Calculated properties

MoPt₂ [Immm, no. 71], under an applied pressure of 12 GPa by HSE12s => average DOS within approximately ±0.2 eV of the Fermi level 0.474 states/eV per atom, Fermi velocity averaged over the Fermi surface 6.658 10⁵ m/s
YPt2Sn [P63/mmc] by optB88-vdW => average DOS within approximately ±0.2 eV of the Fermi level 0.444 states/eV per atom
Ta2TiSiC4 [P3m1] by N12 => average DOS within approximately ±0.2 eV of the Fermi level 0.481 states/eV per atom
Zr₂ZnN [Cmcm, no. 63] by DFT-HSE06 => average DOS within approximately ±0.2 eV of the Fermi level 0.359 states/eV per atom
Hf₅Pb [Cmmm, no. 65] by AM05 => average DOS within approximately ±0.2 eV of the Fermi level 0.895 states/eV per atom
Pt₂Si [I4/mmm, no. 139], +3.6% biaxial (100) strain at constant perpendicular cell length by r2SCAN+D3(BJ)-ATM+SOC => average DOS within approximately ±0.2 eV of the Fermi level 0.261 states/eV per atom, Fermi velocity averaged over the Fermi surface 9.861 10⁵ m/s, energy difference ΔE with respect to the unstrained lattice 54.47 meV atom⁻¹, average in-plane stress (tensile positive) 14.36 GPa
Mn2NiZn3 [P4/mmm] by WC => average DOS within approximately ±0.2 eV of the Fermi level 0.647 states/eV per atom, DOS spin polarization near E_F -42.21 %, maximum atom-resolved spin moment 2.796 μB
YPo [Fm-3m] by DFT-r2SCAN => average DOS within approximately ±0.2 eV of the Fermi level 0.648 states/eV per atom, Fermi velocity averaged over the Fermi surface 7.215 10⁵ m/s
ScAu2Zn [Fm-3m] by DFT-PBEsol => average DOS within approximately ±0.2 eV of the Fermi level 0.485 states/eV per atom, Fermi velocity averaged over the Fermi surface 7.249 10⁵ m/s, G_VRH 23.93 GPa, Hill Young's modulus E_H 67.55 GPa, C11 141.8 GPa, C12 119.6 GPa
Pt₄Pd₄Ga [I4/mmm, no. 139], with the lattice vectors of Pt₄Ni₄Ga by DFT-r2SCAN => average DOS within approximately ±0.2 eV of the Fermi level 0.798 states/eV per atom, G_VRH 104.6 GPa, Hill Young's modulus E_H 289.6 GPa, C11 636.6 GPa, C12 259.8 GPa, C13 368.6 GPa
rock-salt YSe [Fm3̄m, no. 225], uniaxial [001] strain of +1.6% by SOGGA => average DOS within approximately ±0.2 eV of the Fermi level 0.489 states/eV per atom, Fermi velocity averaged over the Fermi surface 8.435 10⁵ m/s, energy difference ΔE with respect to the unstrained lattice 3.573 meV atom⁻¹, σ_uniaxial (tensile > 0) 3.162 GPa
CdRhSi₂ [P4/nmm, no. 129] by r2SCAN+SOC => average DOS within approximately ±0.2 eV of the Fermi level 0.281 states/eV per atom